DFT results

r2SCAN run on C₂Hf₂N₃NbTi₂ in Imm2, #44 finished: density of states N(E) averaged over approximately E_F ± 0.4 eV = 0.332 states/eV per atom, mixing energy relative to Hf₂Ti₂NbN₅ and Hf₂Ti₂NbC₅ in the Imm2 structure = -58.70 meV/atom
PBEsol run on NiAl4 in C2/m, neutral Ni vacancy, 30-atom cell finished: average outward movement of the atoms coordinating the defect site = 0.012 Å, largest displacement of a host atom = 0.089 Å
PBE run on SnSi2Ge3 in P3m1, Bi substituting for Ge (next to 4 Si), 1 in 12 finished: a-axis lattice constant = 4.155 Å, c-axis lattice parameter = 10.15 Å, mean distance between the dopant and its 4 nearest neighbours = 2.733 Å, change in average atomic volume = 3.395 %
PBEsol run on AgAl₂Cu in Pmm2, #25, indium substituting for silver, dopant: In, 25% finished: density of states N(E) averaged over approximately E_F ± 0.4 eV = 0.331 states/eV per atom